Computed values

- Ga5Al3P3As5 [P3m1], In substituting for Ga (site 1 of 5), 1 in 15: DFT-r2SCAN calculated widest gap near the Fermi level 1.357 eV, calculated gap between filled and empty levels 1.357 eV
- Ni$_{4}$Co$_{2}$TaTi [#25]: DFT-PBEsol volume 12 Å³ per atom
- Sn$_{4}$Ir [#12], neutral V$_\text{Ir}$, Ir-rich case, periodic cell with 30 atoms: DFT-PBEsol formation energy 1.7 eV
- HfB(0 0 1) slab [#63], thickness t = 11.2 Å: HISS density of states within about 0.2 eV of the Fermi level 0.376 states/eV per atom
- theta-Al$_{2}$O$_{3}$, neutral V$_\text{Al}$ (4-fold site), O-rich case, periodic cell with 30 atoms: DFT-r2SCAN (remark: doubtful) formation energy 4.3 eV
- GdTlS2 [R-3m]: DFT-PBEsol largest spin moment on one atom 6.922 μB
- Pb$_{7}$Se$_{2}$Te$_{5}$ [#2], Sn$_\text{Pb}$ (site 1 of 4), 1 in every 14 substituted: DFT (LDA) (remark: doubtful: it includes the strain energy of another functional's geometry) substitution energy 0.2 eV
- K2Li2ThS4 [C2/m]: PET-MAD-S 1.6 (machine-learned potential) (remark: without LO-TO splitting) highest zone-center phonon frequency 403 cm⁻¹
- Pd$_{5}$MnMg$_{4}$(1 1 0) slab [#123], thickness t = 8.5 Å: DFT-PBEsol (remark: not the ground state) net magnetic moment 0.5 μB per atom
- BiCuSr [#187], Te$_\text{Bi}$, 1 in every 8 substituted: DFT-PBEsol substitution energy -0.9 eV
- LiO(11-20) slab [#187], thickness t = 6.2 Å: PET-MAD-S 1.6 (machine-learned potential) surface energy 1.0 J/m²
- VTi$_{3}$C$_{3}$ [#63], Hf$_\text{Ti}$ (site 2 of 2), 1 in every 12 substituted: DFT-r2SCAN lattice constant a 8.266 Å, lattice constant b 8.740 Å, lattice constant c 4.392 Å, mean distance from the doped site to its 5 nearest neighbours 2.240 Å, change in volume per atom 1.740 %
- Cs2Ti2Te3Se [P1]: DFT-PBEsol (remark: doubtful: the gap is so narrow that the bands may be inverted) mean electron effective mass 1.62 electron masses
- SnNi$_{2}$(10-10) slab [#194], thickness t = 11.0 Å: DFT-HSE06 density of states within about 0.2 eV of the Fermi level 0.482 states/eV per atom
- SnTiMg$_{2}$ [#123], neutral Ti$_\text{Mg}$, 32-atom supercell: DFT-r2SCAN density of states within about 0.4 eV of the Fermi level 0.638 states/eV per atom
- Zn$_{2}$Cd$_{8}$SeS$_{7}$Te$_{2}$ [#5]: SevenNet-0 (machine-learned potential) formation energy -0.6 eV per atom
- AlInSrTe$_{4}$ [#125]: PET-OMat-S (machine-learned potential) bulk modulus 21 GPa
- Ag$_{3}$LaSb$_{2}$ [#164], neutral Sb$_\text{Ag}$ (6-fold site), 36-atom supercell: DFT (LDA) calculated gap between filled and empty levels 0.000 eV
- Ag$_{2}$CO$_{3}$ [#174]: DFT-HSE06 calculated widest gap near the Fermi level 1.880 eV, calculated gap between filled and empty levels 1.880 eV [experiment: Ag2CO3 (monoclinic, P21/m): band gap 2.5 eV]
- VCrCsCl$_{6}$ [#149]: DFT-r2SCAN (remark: doubtful) mean electron effective mass 6.46 electron masses
- LaYNi7 [R3m]: DFT-PBEsol volume 14 Å³ per atom
- Co$_{7}$Zr$_{4}$Ge$_{6}$ [#229]: DFT-r2SCAN density of states within about 0.4 eV of the Fermi level 0.526 states/eV per atom
- Ni$_{2}$Fe$_{2}$Zr$_{7}$HfAs$_{4}$ [#8]: BEEF-vdW (remark: doubtful: it includes the strain energy of another functional's geometry) formation energy -0.7 eV per atom
- Zn$_{3}$Au$_{4}$Ni [#123]: DFT-PBEsol density of states within about 0.4 eV of the Fermi level 0.434 states/eV per atom